First-principles data

| formula | symmetry | system | functional | remark | result |
|---|---|---|---|---|---|
| amorphous SiO2 with 4.1 F per nm² | - | Zr atom (bonded to 4 Cl, and to F of the surface) of intact adsorbed ZrCl4, coverage 0.69 per nm² | r²SCAN on r²SCAN+rVV10 geometries | one small patch, and a learned potential made the glass; the surface is metastable, as it has a lower form | ground-state Bader charge of Zr 2.35 e; Zr Bader charge (core-hole state, incl. hole charge) 2.28 e; Bader electrons gained by the adsorbate upon core-hole creation (overestimates the charge transfer) 0.06 |
| bare m-ZrO2(001) surface | - | surface Zr atom (bonded to 6 O, and to Cl of the adsorbate; 1.1 Å below the adsorbate-free surface's top heavy atom) beside reacted SiMe3Cl (split into C3H9Si (on O) and Cl (on Zr)), coverage 0.93 × 10¹⁴ cm⁻² | r²SCAN on r²SCAN+rVV10 geometries | the surface is metastable, as it has a lower form; other products may be lower | ground-state Bader charge of Zr 2.61 e; Zr Bader charge (core-hole state, incl. hole charge) 2.64 e |
| an extra Zr atom in amorphous TiB2 | - | relaxed from the largest voids, mean over sites | DFT-r2SCAN | a learned potential made the glass | q_Bader(Zr) at the lowest-barrier saddle point 1.14 e; atoms-in-molecules (AIM) volume of Zr at the saddle of the easiest diffusion jump 14.3 Å³; magnetic moment of Zr at the easiest hop's saddle 0 Bohr magnetons; distance between Zr and the closest neighboring atom at the saddle point of the lowest-barrier jump 2.27 Å |
| TiSi2 | Cmcm | vacancy-assisted Zr migration, on the Ti site, paired with a V_Ti, axes a < c < b | DFT-r2SCAN | - | net Bader charge of the Zr atom in the transition state 1.35 e; magnetic moment of Zr at the transition state 0 Bohr magnetons; V_rel (saddle point) 19.1 Å³; minimum Zr-Si distance at the transition state 2.62 Å; minimum Zr-Ti distance at the transition state 3.33 Å |
| HfZrO4 | Pc | W_Hf-C_O complex, ferroelectric orthorhombic phase with alternating (001) planes of Hf and Zr, q = -2, at the O site neighboring 2 Hf at 2.13–2.25 Å and 2 Zr at 2.13–2.26 Å | DFT-r2SCAN | - | q_Bader(Zr) for one atom 3.6 Å from the defect center 2.65 e; q_Bader(Hf) for one atom 3.8 Å from the defect center 2.64 e; q_Bader(Zr) for one atom 4.2 Å from the defect center 2.65 e |
| sapphire (Al2O3) | - | Zr_Al-Si_Al complex, charge -2, atom: Zr with 6 O at 1.99 to 2.25 Å, part of the defect | DFT-r2SCAN | - | ground-state Bader charge of Zr 2.38 e |